| formula | system | functional | remark | result |
|---|---|---|---|---|
| O3≡Si• dangling bond near the SiO₂/Si(111) interface | 4.8 Å into the amorphous SiO2 from interface 2, total charge 0, reaction: Si• + H2 → Si-H + H | HISS + transition-state theory with a kT/h prefactor | one path at one site in one model; the same calculation in HSE06 missed its lab check | log10 kf (kf in s⁻¹, ZPE-corrected) at 125 °C 9.8; log10 kf (kf in s⁻¹, ZPE-corrected) at 400 °C 11.3; base-10 logarithm of the reverse rate constant (s⁻¹) including zero-point energy at 125 °C 9.4; base-10 logarithm of the reverse rate constant (s⁻¹) including zero-point energy at 400 °C 11.1 |
| Si dangling bond with three C back bonds near the interface of SiO₂ on 4H-SiC{0001} polar faces | 0.8 Å into the 4H-SiC from interface 1, the Si face, (0001), of 4H-SiC against SiO2, total charge 0, reaction: Si• + HF → Si-F + H | HSE06 + transition-state theory with a kT/h prefactor | one path at one site in one model; the released atom ends up bonded, not free; more than one step, with one saddle converged; not checked against measurements | log10 kf (kf in s⁻¹, ZPE-corrected) at 125 °C -1.0; log10 kf (kf in s⁻¹, ZPE-corrected) at 400 °C 4.9; base-10 logarithm of the reverse rate constant (s⁻¹) including zero-point energy at 125 °C -22.0; base-10 logarithm of the reverse rate constant (s⁻¹) including zero-point energy at 400 °C -7.5 |
| missing O atom near the interface of amorphous SiO₂ with amorphous InGaZnO₄, atomistic model 2 | 5.4 Å into the amorphous SiO2 from interface 1, total charge 0, reaction: Si-Si + HF → Si-F + H-Si | HISS + transition-state theory with a kT/h prefactor | one path at one site in one model; not checked against measurements | log10 kf (kf in s⁻¹, ZPE-corrected) at 125 °C -13.9; log10 kf (kf in s⁻¹, ZPE-corrected) at 400 °C -2.7; base-10 logarithm of the reverse rate constant (s⁻¹) including zero-point energy at 125 °C -25.4; base-10 logarithm of the reverse rate constant (s⁻¹) including zero-point energy at 400 °C -9.5 |
| dangling bond on a Si atom back-bonded to three Si, near the interface between SiO₂ and Si-strained Si₀.₇₅Ge₀.₂₅(001) | 0.8 Å into the Si0.75Ge0.25 from interface 2, total charge 0, reaction: Si-H + H2O → Si-OH + H2 | HISS + transition-state theory with a kT/h prefactor | one path at one site in one model; not checked against measurements | log10 kf (kf in s⁻¹, ZPE-corrected) at 125 °C -3.6; log10 kf (kf in s⁻¹, ZPE-corrected) at 400 °C 3.4; base-10 logarithm of the reverse rate constant (s⁻¹) including zero-point energy at 125 °C -6.5; base-10 logarithm of the reverse rate constant (s⁻¹) including zero-point energy at 400 °C 1.6 |
| O vacancy near the interface of HfO₂/SiO₂ on the Si(001) substrate | 0.1 Å into the amorphous HfO2 from interface 2, the first interface of SiO2 with HfO2, total charge +1, reaction: H in the O vacancy → the vacancy + H on a nearby anion | HSE06 + transition-state theory with a kT/h prefactor | one path at one site in one model; not checked against measurements | log10 kf (kf in s⁻¹, ZPE-corrected) at 125 °C -10.4; log10 kf (kf in s⁻¹, ZPE-corrected) at 400 °C -0.6 |
| an O vacancy near the interface of orthorhombic Hf0.5Zr0.5O2(100) on amorphous SiO2 | 5.0 Å into the amorphous SiO2 from interface 1, total charge 0, reaction: Si-Si + H2 → Si-H + H-Si | r2SCAN+rVV10 + transition-state theory with a kT/h prefactor | one path at one site in one model; may include a change elsewhere in the stack; not checked against measurements | log10 kf (kf in s⁻¹, ZPE-corrected) at 125 °C -13.2; log10 kf (kf in s⁻¹, ZPE-corrected) at 400 °C -2.3; base-10 logarithm of the reverse rate constant (s⁻¹) including zero-point energy at 125 °C -21.9; base-10 logarithm of the reverse rate constant (s⁻¹) including zero-point energy at 400 °C -7.4 |
| three-coordinated Si defect (2 × Si, 1 × O neighbors) near the interface of Si(001) with Al₂O₃ | 0.6 Å into the Si from interface 1, the upper (001) face of Si against Al2O3, total charge 0, reaction: Si-H → H in one of that atom's back bonds | HISS + transition-state theory with a kT/h prefactor | one path at one site in one model; the same calculation in HSE06 missed its lab check | log10 kf (kf in s⁻¹, ZPE-corrected) at 125 °C -15.3; log10 kf (kf in s⁻¹, ZPE-corrected) at 400 °C -3.6 |
| near-interface O vacancy in Si₄O₅N₂/Si(001) | 4.7 Å into the amorphous Si4O5N2 from interface 1, total charge 0, reaction: among the atoms of Si-Si + H2, a step that breaks H-H and forms Si-H and Si-H | r2SCAN+rVV10 + transition-state theory with a kT/h prefactor | one path at one site in one model; a more direct path may be much lower; may include a change elsewhere in the stack; not checked against measurements | log10 kf (kf in s⁻¹, ZPE-corrected) at 125 °C -2.2; log10 kf (kf in s⁻¹, ZPE-corrected) at 400 °C 4.2; base-10 logarithm of the reverse rate constant (s⁻¹) including zero-point energy at 125 °C -33.4; base-10 logarithm of the reverse rate constant (s⁻¹) including zero-point energy at 400 °C -14.2 |
| an N vacancy near the interface of Si3N4 on the polar faces of GaN | 1.4 Å into the GaN from interface 1, the Ga face, (0001), of GaN against Si3N4, total charge +2, reaction: H in the N vacancy → the vacancy + H on a nearby anion | HISS + transition-state theory with a kT/h prefactor | one path at one site in one model; not checked against measurements | log10 kf (kf in s⁻¹, ZPE-corrected) at 125 °C -20.3; log10 kf (kf in s⁻¹, ZPE-corrected) at 400 °C -6.5; base-10 logarithm of the reverse rate constant (s⁻¹) including zero-point energy at 125 °C -5.0; base-10 logarithm of the reverse rate constant (s⁻¹) including zero-point energy at 400 °C 2.5 |
| Ge3≡Ge• dangling bond near the GeO₂/Ge(001) interface | 1.5 Å into the Ge from interface 2, total charge +1, reaction: Ge-H + H in a bond of the channel → bare Ge + H2 | HSE06 + transition-state theory with a kT/h prefactor | one path at one site in one model; the reactants have a lower arrangement; not checked against measurements | log10 kf (kf in s⁻¹, ZPE-corrected) at 125 °C 3.7; log10 kf (kf in s⁻¹, ZPE-corrected) at 400 °C 7.7 |
| an O vacancy near the interface of amorphous HfO2 on amorphous In2O3 | 2.0 Å into the amorphous HfO2 from interface 1, total charge +2, reaction: H in the O vacancy + H on a nearby anion → the vacancy + H2 | HISS + transition-state theory with a kT/h prefactor | one path at one site in one model; the H2 is bound to the site; not checked against measurements | log10 kf (kf in s⁻¹, ZPE-corrected) at 125 °C -0.3; log10 kf (kf in s⁻¹, ZPE-corrected) at 400 °C 5.3 |